Simulation summary

Crystal, Symmetry, Functional, Bulk elastic modulus [GPa], observed
Fe13Co2Pt, P4/mmm, DFT (PBEsol), 204, -
orthorhombic Ti₃Ir₂NiInAl₂, No. 38, DFT (PBEsol), 176, -
orthorhombic Sc₂Pt₄SiGe, No. 38, hybrid DFT (HSE06), 183, -
tetragonal YFePdSi₂ (yttrium iron palladium silicide), No. 119, DFT (PBEsol), 154, -
monoclinic Y-Zn-Sn compound Y₂ZnSn, No. 11, PET-OMat-S (machine-learned potential), 60, -
monoclinic Ni₅PdC₂ (nickel palladium carbide), No. 5, PET-OMat-S (machine-learned potential), 186, -
orthorhombic Hg₃Zn₂SeTe₄, No. 44, DFT (PBEsol), 47, -
Zr2Ni2Sb, P4/mbm, DFT (PBEsol), 149, -
monoclinic Hf₂TiCrC₄ (hafnium titanium chromium carbide), No. 12, DFT (PBEsol), 252, -
tetragonal Co-Ni-Ga compound Co₂NiGa₃, No. 123, DFT (PBEsol), 192, -
fluorite-type cobalt disilicide, No. 225, DFT (r2SCAN), 200, "CoSi2 (Fm-3m): bulk modulus 158 GPa (298 K, 660 A film on Si(100), from fitted C11 and C12, Brillouin scattering)"
hexagonal MgNi₂Te₃ (magnesium nickel telluride), No. 182, MACE-MPA-0 (machine-learned potential), 68, -
CsAgCdTe2, I-4m2, PET-OMAD-S (machine-learned potential), 22, -
triclinic Ta-Pd-Pt compound Ta₈PdPt, No. 2, DFT (r2SCAN), 217, -
cubic Ag₄TaNb₃O₁₂ (silver tantalum niobium oxide), No. 229, DFT (PBEsol), 212, -
monoclinic Pt-Ag compound Pt₇Ag₅, No. 12, DFT (PBEsol), 212, -
monoclinic ordered ZrTe₁.₅Se₀.₅, No. 8, DFT (r2SCAN), 51, -
Ag4Ga4Se3S5, P1, DFT (PBEsol), 66, -
rhombohedral Fe-Pt-Ni compound FePt₂Ni₂, No. 160, PET-OMat-S (machine-learned potential), 203, -
monoclinic Sb₂Se₂S, No. 12, PET-MAD-S 1.6+D3(BJ) (machine-learned potential), 40, -
trigonal Sb₄Te₃SeBr₄, No. 156, rVV10, 27, -
orthorhombic Pb₄SnTe₅ (lead tin telluride), No. 71, SevenNet-l3i5 (machine-learned potential), 39, -
Sc2PtSn, P4/mmm, PET-OMAD-S (machine-learned potential), 90, -
rhombohedral Al₇P₄Sb₃, No. 146, PET-MAD-S 1.6 (machine-learned potential), 65, -